First-principles data

Compound; System; Functional; ΔE_ZPE of the intrinsic activation barrier (adsorbed state → TS) [eV]
stepped 4H-SiC(000-1) surface with bilayer steps, H-terminated except at the reaction site; reaction SiH2(g) + CH3* → CH2(SiH3)* (insertion in a surface bond) at a surface Si atom at a step's edge, H bonded to a neighbouring Si, A = 2.62 nm² per cell; r2SCAN+rVV10; -0.06